Calculated properties

LaAu4AgGa2 (R-3m), neutral antisite Ga on the Ag sublattice, 32 atoms per supercell, pure elements as reference by r²SCAN+D3(BJ) (remark: doubtful) -> energy of formation -0.23 eV
Mg4Sc5Al (P4/mmm), neutral Sc-on-Al antisite, 40-atom cell, from the pure elements by mBEEF (remark: doubtful: it includes the strain energy of another functional's geometry) -> energy of formation 1.52 eV
ordered KTa0.75Nb0.25O3 (Im-3m), neutral vacant K site, 40 atoms per supercell, pure elements as reference by optB86b-vdW (remark: doubtful: it includes the strain energy of another functional's geometry) -> energy of formation 4.75 eV
La4As2SbBi (P2/m), neutral H interstitial defect, 32 atoms per supercell, pure elements as reference by rVV10 (remark: doubtful: it includes the strain energy of another functional's geometry) -> energy of formation 0.37 eV
ScCu4In3O8 (P2/m), neutral vacant In site (site 2 of 3), 32 atoms per supercell, pure elements as reference by GGA-PBEsol -> energy of formation 5.93 eV
SrP4 (P2_1/c), neutral vacant P site (3-fold site), in the phosphorus-rich limit, using a cell of 30 atoms by PET-OMat-S+D3(BJ) (machine-learned potential) -> energy of formation 1.22 eV
ZrWTi3C5 (R3m), neutral vacant C site (site 1 of 5), 40 atoms per supercell, pure elements as reference by GGA-PBEsol -> energy of formation 0.77 eV
ZrRuCo2B (P4/mmm), neutral vacant Co site, 30 atoms per supercell, pure elements as reference by SevenNet-0 (machine-learned potential) -> energy of formation 1.02 eV
LiBeAs (P63mc), neutral Be vacancy, 72-atom cell, from the pure elements by PET-OMat-S (machine-learned potential) -> energy of formation 0.78 eV
MgBi4O8 (P-1), neutral vacant Bi site (site 2 of 3), 26 atoms per supercell, pure elements as reference by TPSS (remark: doubtful: it includes the strain energy of another functional's geometry) -> energy of formation 5.62 eV
ordered TiPdNiIn0.5Al0.5 (P-4m2), neutral vacant Pd site, 32 atoms per supercell, pure elements as reference by r²SCAN -> energy of formation 1.49 eV
TaWS2Se2, neutral vacant S site (next to 2 Ta and 1 W) in a sheet, 36 atoms per supercell, pure elements as reference by LDA (remark: doubtful: it includes the strain energy of another functional's geometry) -> energy of formation 3.49 eV
In3Al2NP4 (Cm), neutral vacant Al site (next to 1 N), 30 atoms per supercell, pure elements as reference by GGA-PBEsol -> energy of formation 3.33 eV
TaNbSi3C5 (P3m1), neutral Ta interstitial, 40 atoms per supercell, pure elements as reference by OFR2 (remark: doubtful: it includes the strain energy of another functional's geometry) -> energy of formation 4.04 eV
Ti2ZrMoC4 (R3m), neutral vacant C site (next to 3 Mo and 3 Zr), 32 atoms per supercell, pure elements as reference by MACE-MPA-0 (machine-learned potential) -> energy of formation -0.31 eV
ordered InP0.4As0.4Sb0.2 (Cm), neutral vacant In site (next to 2 As and 2 P), 30 atoms per supercell, pure elements as reference by HSE06 (remark: doubtful: it includes the strain energy of another functional's geometry) -> energy of formation 4.57 eV